We ran HSE06 hybrid DFT on neutral indium on the gold site (site 2 of 2) in In2Au4Pd (Cmmm, orthorhombic) (28-atom host supercell) and found that its density of states within about 0.4 eV of the Fermi level is 0.307 states/eV per atom. When a 2D form of Hf3S4SeTe (Cm, monoclinic) (1 monolayer) is calculated with r2SCAN+D3(BJ), the electron affinity is 4.87 eV. When a neutral vacant carbon site in SnSi10C (Pm, monoclinic) (48-atom host supercell) is calculated with HSE06 hybrid DFT (remark: doubtful), the net spin moment of the cell is 0.001 μB. We ran rSCAN on InAlAsSb (Pmn21) (remark: doubtful: it includes the strain energy of another functional's geometry) and found that its energy of formation is -0.35 eV per atom. When LaY3Sn4 (Cm) is calculated with MACE-MPA-0 (machine-learned potential), the energy of formation is -0.77 eV per atom. As measured, WO3 (P21/c) has a band gap of 2.8 eV (n-type). When tellurium on the tungsten site in orthorhombic WO3 (Pbcn, orthorhombic) (1 out of 8) is calculated with HSE06 hybrid DFT (remark: doubtful: the cells may differ in a second way, such as a distortion that only some of them made, so their differences needn't come from the stated change), the calculated widest gap near the Fermi level is 3.004 eV and the calculated gap between filled and empty levels is 3.004 eV. We ran r2SCAN meta-GGA on CuKSiC (P4mm, tetragonal) and found that its hole mass (harmonic mean over directions) is 0.799 m_e and its energy of mixing from KCuC2 and KCuSi2 in the P4/mmm structure is 227.6 meV/atom. We ran HSE06 hybrid DFT on AlCu4Zr (F-43m, cubic) and found that its density of states within about 0.4 eV of the Fermi level is 0.467 states/eV per atom. We ran r2SCAN meta-GGA on a Bi3TiBa(10-10) slab (P63/mmc, hexagonal) (t_film = 13.0 Å) and found that its mean distance to the nearest neighbour is 3.017 Å, its distance between the film's outermost nuclei is 11.22 Å and its shortest distance between two atoms is 2.849 Å. We ran HSE06 hybrid DFT on zinc on the indium site in InMnTi2 (P4/mmm, tetragonal) (1 out of 8) (remark: doubtful: it includes the strain energy of another functional's geometry) and found that its substitution energy is -0.20 eV. When the (010) surface of Nb5Cr (Cmmm) (13.4 Å film) is calculated with DFT (PBEsol), the work function is 4.60 eV. When zinc on the aluminum site (next to 3 Cu and 3 Pt) in Al6CuNiPt2 (P3m1, trigonal) (1 out of 24) is calculated with r2SCAN+SOC, the substitution energy is 0.47 eV. We ran MS1 on Re substituting for Au (next to 10 Au and 2 Sn) in Au5Sn (R32) (1 in 20) and found that its density of states within about 0.4 eV of the Fermi level is 0.397 states/eV per atom. We ran HSE06 hybrid DFT on a (110) thin film of AgIr2Mg3 (~11 Å thick, indexed on the ordered crystal's axes, outermost Ag replaced by Cu) and found that its calculated band gap is 0.00 eV. We ran SCAN on a neutral native sulfur interstitial in Sr3SSe2 (P-3m1, trigonal) (relative to the pure elements, supercell of 24 atoms) (remark: doubtful: it includes the strain energy of another functional's geometry) and found that its defect formation energy is 1.36 eV. When Mo2Zn (P-3m1) is calculated with PET-MAD-S 1.6 (machine-learned potential), the energy of formation is 0.03 eV per atom. We ran HSE06 hybrid DFT on SnZnTi6 (P4/mmm, tetragonal) and found that its density of states within about 0.4 eV of the Fermi level is 0.812 states/eV per atom. We ran r2SCAN meta-GGA on Cu8AgPt3 (Pmmm, orthorhombic) and found that its density of states within about 0.4 eV of the Fermi level is 0.413 states/eV per atom. When neutral tin on the cadmium site in Sn3CdO4 (P21/m, monoclinic) (relative to the pure elements, supercell of 32 atoms) is calculated with HSE06 hybrid DFT (remark: doubtful: it includes the strain energy of another functional's geometry), the defect formation energy is -1.37 eV. When a neutral vacant silicon site (site 2 of 5) in Ge2Si9C (Cm, monoclinic) (relative to the pure elements, supercell of 48 atoms) is calculated with DFT-LDA (remark: doubtful: it includes the strain energy of another functional's geometry), the defect formation energy is 2.68 eV. When a neutral Sc-on-Fe antisite in Sc2Mn3Fe (P63/mmc) (36-atom cell) is calculated with r2SCAN meta-GGA, the mean outward shift of the defect site's first shell of neighbours is 0.096 Å and the largest shift of a host atom is 0.099 Å. As measured, VN (NaCl type, Fm-3m) has a shear modulus of 142 GPa and a Young's modulus of 357 GPa. We ran HSE06 hybrid DFT on WC-type VN and found that its density of states within about 0.4 eV of the Fermi level is 0.074 states/eV per atom, its shear modulus (Hill average) is 301.3 GPa, its Young's modulus (Hill average) is 717.0 GPa, its elastic constant C11 is 716.0 GPa, its elastic constant C12 is 229.8 GPa and its elastic constant C13 is 136.4 GPa. We ran DFT-LDA on a neutral vacant arsenic site (site 3 of 4) in Al8P3As4Sb (Pm, monoclinic) (64-atom host supercell) and found that its net spin moment of the cell is 1.003 μB and its largest spin moment on one atom is 0.085 μB. We ran r2SCAN meta-GGA on CoPd4Al5 (P4/mmm) and found that its bulk modulus is 171 GPa.